Simulation summary

Crystal & System & Method & Remark & Result \\
\hline
the reaction Ir(CH3NC(CH3)NCH2)(CO)2* → Ir(CO)2* + CH3NC(CH3)NCH2* on Ir(111) & - & rev-vdW-DF2 & this method missed its lab check & activation barrier relative to the adsorbed reactant 0.28 eV \\
*MoO2Cl2 → *MoOCl2 + *O on Mo(110) predosed with chlorine to 5.3 atoms nm⁻² & cell cross-section 1.12 nm^2 & r²SCAN+rVV10//rev-vdW-DF2 & the same calculation in rev-vdW-DF2 missed its lab check on clean surfaces' barriers; the layer rearranges into a higher form than its reference, and a lower one may exist; an adsorbed state may be short-lived; it may split as it lands & activation barrier relative to the adsorbed reactant 0.22 eV \\
elementary step BHOC(CH3)(CHC(CH3)(O))(ads) → acac(ads) + BH(ads) on the Rh(111) surface & acac: acetylacetonate & RPBE//rev-vdW-DF2 & - & activation barrier relative to the adsorbed reactant 1.25 eV \\
dissociation of adsorbed AlH3F into AlH2F* and H* on Al-terminated Al3Ti(110) & - & r²SCAN+rVV10//rev-vdW-DF2 & the same calculation in rev-vdW-DF2 missed its lab check & activation barrier relative to the adsorbed reactant 0.02 eV \\
the reaction hfac* → CF3C(O)CC(CF3)O* + H* on Ru(0001) & hfac: hexafluoroacetylacetonate & RPBE//rev-vdW-DF2 & - & activation barrier relative to the adsorbed reactant 0.75 eV \\
elementary step SiH3SiH2SiH2* + * → SiH2SiH2* + SiH3* on Si-terminated TiSi2(111) in the C54 phase & - & r²SCAN+rVV10//rev-vdW-DF2 & the same calculation in rev-vdW-DF2 missed its lab check & activation barrier relative to the adsorbed reactant 0.42 eV \\
*SiF3CH3 → *CH3 + *SiF3 on the Si-terminated (10-12) facet of TaSi2 & - & r²SCAN+rVV10//rev-vdW-DF2 & the same calculation in rev-vdW-DF2 missed its lab check & activation barrier relative to the adsorbed reactant 1.63 eV; transition-state energy relative to the gas-phase reactant 1.29 eV \\
B2_ad → 2 B_ad step on the Si-terminated (112) slab of tetragonal MoSi2 & - & RPBE//rev-vdW-DF2 & the surface itself rearranges; the barrier may be far too high, as the path may not begin at the reactant's lowest pose; only an estimate, as no saddle converged & activation barrier relative to the adsorbed reactant 0.98 eV \\
CH3CH(CH2)NC(CH3)N(a) → CH3C(N)NCH(CH2)CH2(a) + H(a) on CoAl(110)-Al/Co & - & rev-vdW-DF2 & this method missed its lab check & activation barrier relative to the adsorbed reactant 1.05 eV \\
reaction Cu(acac)2* → Cu(acac)* + acac* on Al-terminated θ-CuAl2(001) precovered with 21.9 Cu per nm² & 1.83 nm² cell, acac: acetylacetonate & RPBE//rev-vdW-DF2 & the surface itself rearranges; the layer rearranges into a lower form than its reference; an adsorbed state may be short-lived; it may split as it lands; the barrier may be far too high, as the path may not begin at the reactant's lowest pose; counts from the reactant's rearranged layer; the layer is metastable; the top lies below the separated reactants or products & activation barrier relative to the adsorbed reactant -0.06 eV \\
CCC(a) → C2(a) + C(a) on PtSi(011) (Si termination, b < a < c) & - & optB88-vdW//rev-vdW-DF2 & the same calculation in rev-vdW-DF2 missed its lab check; the surface itself rearranges; the barrier may be too low, as DFT didn't follow the whole path & activation barrier relative to the adsorbed reactant 2.62 eV \\